First-principles data

compound; symmetry; system; method; remark; result
Hf₂Ta₃WC₆; Cm; +2% isotropic strain within the (001) plane; r²SCAN; -; DOS within ~0.4 eV of E_F 0.296 states/eV per atom
pyrite-type PdSe₂; -; +4.5% isotropic strain within the (001) plane; vdW-DF-cx; -; DOS within ~0.4 eV of E_F 0.544 states/eV per atom
Rb₂ScTa₂O₈; P4/mmm; -; r²SCAN; -; DOS within ~0.4 eV of E_F 0.363 states/eV per atom
MnFe2PtNi8; P4mm; -; vdW-DF-cx; -; "DOS within ~0.4 eV of E_F 0.892 states/eV per atom; spin polarisation of the electronic states near the Fermi level -36.39 %; maximum atom-resolved spin moment 3.186 μ_B"
SbB₂N₃; Cmcm; at the lattice parameters of AlB₂N₃; LDA; -; DOS within ~0.4 eV of E_F 0.181 states/eV per atom
HfSn₃Se₈; Cmmm; at 0.5 gigapascals; GGA-PBEsol; doubtful: the average over energy may be far from the value at the Fermi level itself, and can even change the other way; DOS within ~0.4 eV of E_F 0.360 states/eV per atom
Mn2GaAl; Pmmm; spins ferromagnetic; LDA; -; "DOS within ~0.4 eV of E_F 0.635 states/eV per atom; spin polarisation of the electronic states near the Fermi level -34.28 %; maximum atom-resolved spin moment 2.282 μ_B"
Cu3GeO4; C2/m; -; r2SCAN+rVV10; -; DOS within ~0.4 eV of E_F 0.381 states/eV per atom
Ti2CrMoAl12; P4/mmm; +0.75% uniaxial strain along [100]; r²SCAN; -; "DOS within ~0.4 eV of E_F 0.313 states/eV per atom; spin polarisation of the electronic states near the Fermi level -12.62 %; maximum atom-resolved spin moment 2.697 μ_B"
WMoRh3Al7; P312; -; r²SCAN; doubtful; DOS within ~0.4 eV of E_F 0.592 states/eV per atom
Ca₃LaPb₈; P-4m2; -; revTPSS; -; DOS within ~0.4 eV of E_F 0.574 states/eV per atom
Co₃Ni₃Sn₄S₄; Cm; +0.8% isotropic strain within the (001) plane; LDA; -; DOS within ~0.4 eV of E_F 0.650 states/eV per atom